Calculated properties

| Formula | Symmetry | System | Method | Remark | Isotropic hyperfine coupling constant a_iso for ¹¹⁵In [MHz] | Axial hyperfine parameter b for indium-115 (with A∥ = a + 2b) [MHz] |
|---|---|---|---|---|---|---|
| bixbyite indium oxide | Ia-3 | pair made of substitutional N on the O site and an In vacancy, charge 0, spin 1, on the In site with 6 O at a mean 2.19 Å, about C1 symmetry, nucleus: In with 5 O at 2.10 to 2.20 Å and 1 N at 2.54 Å, 2.54 Å from the atom with the most spin | hybrid DFT (HSE06) | the isotropic part lacks core polarization | 39.1 | 8.94 |